Computed values

IrIn2 (C2/m) | r2SCAN+SOC | density of states within about 0.2 eV of the Fermi level 0.443 states/eV per atom
Ba2Li3Ge (R-3m) | HSE06 (remark: doubtful: it relaxed to a cell whose proportions differ from the given one's by over 8%) | density of states within about 0.2 eV of the Fermi level 0.847 states/eV per atom | elastic constant C11 34.24 GPa | elastic constant C12 13.12 GPa | elastic constant C13 10.47 GPa | elastic constant C33 22.81 GPa | elastic constant C44 0.51 GPa
AlCuIrPt (F4̄3m, No. 216) | r2SCAN | density of states within about 0.2 eV of the Fermi level 0.336 states/eV per atom | mean Fermi velocity 6.590 10⁵ m/s | Drude plasma energy (mean over directions) 5.769 eV | resistivity times mean free path, ρλ (mean over directions) 11.47 10⁻¹⁶ Ω m²
HfNbPd (P4/nmm, No. 129) | LDA | density of states within about 0.2 eV of the Fermi level 0.744 states/eV per atom
B2 CoGa, biaxially strained by +1% in the (111) plane | LDA | density of states within about 0.2 eV of the Fermi level 0.699 states/eV per atom | mean Fermi velocity 2.734 10⁵ m/s | energy relative to the unstrained cell 2.882 meV/atom | mean in-plane stress, positive in tension 4.244 GPa
Ta2VSi2C5 (P3m1) | r2SCAN+SOC | density of states within about 0.2 eV of the Fermi level 0.383 states/eV per atom
BaBiO₆Pt (P312, No. 149), under uniaxial strain of -1% in the [112̄0] direction | v2-sregTM | density of states within about 0.2 eV of the Fermi level 0.874 states/eV per atom
Al₂AsIn₂N₃ (Pmm2, No. 25) | r2SCAN | density of states within about 0.2 eV of the Fermi level 0.102 states/eV per atom
Pt₂SSe₅W (P3m1, No. 156) | MS0 | density of states within about 0.2 eV of the Fermi level 0.124 states/eV per atom
Al₂CY₆ (Fm3̄m, No. 225) | LDA (remark: doubtful: the average over energy may be far from the value at the Fermi level itself, and can even change the other way) | density of states within about 0.2 eV of the Fermi level 0.676 states/eV per atom
BIn₂NP₂ (Cm, No. 8) | LDA | density of states within about 0.2 eV of the Fermi level 0.062 states/eV per atom
TiWCr2 (Fm-3m) | PBEsol | density of states within about 0.2 eV of the Fermi level 1.012 states/eV per atom | mean Fermi velocity 4.325 10⁵ m/s | shear modulus (Hill average) 72.39 GPa | Young's modulus (Hill average) 197.3 GPa | elastic constant C11 393.1 GPa | elastic constant C12 164.1 GPa
LaMn₂Os₂P₄Y (C222, No. 21) | rev-vdW-DF2 | density of states within about 0.2 eV of the Fermi level 0.573 states/eV per atom
ZnRu2B2 (P4/mbm), on the lattice of MgRu2B2 | PBEsol | density of states within about 0.2 eV of the Fermi level 0.391 states/eV per atom
LaPdPt4 (Cmmm) | PBEsol | density of states within about 0.2 eV of the Fermi level 0.752 states/eV per atom | shear modulus (Hill average) 77.27 GPa | Young's modulus (Hill average) 204.2 GPa | Poisson's ratio (Hill average) 0.321 | longitudinal speed of sound in a polycrystal 4.341 km/s | transverse speed of sound in a polycrystal 2.227 km/s
L12 Pt3Ag (Pm-3m), +2.4% biaxial strain in the (001) plane, other dimensions held | LDA | density of states within about 0.2 eV of the Fermi level 0.951 states/eV per atom | mean Fermi velocity 4.158 10⁵ m/s | energy relative to the unstrained cell 27.07 meV/atom | mean in-plane stress, positive in tension 11.23 GPa
MgPdRhY (F4̄3m, No. 216) | PBEsol | density of states within about 0.2 eV of the Fermi level 0.480 states/eV per atom | mean Fermi velocity 4.582 10⁵ m/s | Drude plasma energy (mean over directions) 4.561 eV | resistivity times mean free path, ρλ (mean over directions) 12.58 10⁻¹⁶ Ω m²
Hf₂N₂VZr (Pm, No. 6), in the Hf₂TiVN₂ lattice | HSE06 | density of states within about 0.2 eV of the Fermi level 0.289 states/eV per atom
MoTaW₂ (C2/m, No. 12) | PBEsol | density of states within about 0.2 eV of the Fermi level 0.367 states/eV per atom | mean Fermi velocity 7.715 10⁵ m/s | shear modulus (Hill average) 128.8 GPa | Young's modulus (Hill average) 335.7 GPa | Drude plasma energy (mean over directions) 6.860 eV | resistivity times mean free path, ρλ (mean over directions) 9.993 10⁻¹⁶ Ω m²
FeTi₂ (Cmcm, No. 63) | r2SCAN | density of states within about 0.2 eV of the Fermi level 0.677 states/eV per atom
C₂P₂Ta₃Ti (P3m1, No. 156), in the TiV₃C₂P₂ lattice | HSE03+SOC | density of states within about 0.2 eV of the Fermi level 0.204 states/eV per atom
CdSSe₂Sn₃Te (Amm2, No. 38) | r2SCAN | density of states within about 0.2 eV of the Fermi level 0.081 states/eV per atom
AgCuPt (I4mm, No. 107) | HISS+SOC | density of states within about 0.2 eV of the Fermi level 0.261 states/eV per atom
GeRh₂Sb (Pmc2₁, No. 26) | SOGGA11 | density of states within about 0.2 eV of the Fermi level 0.174 states/eV per atom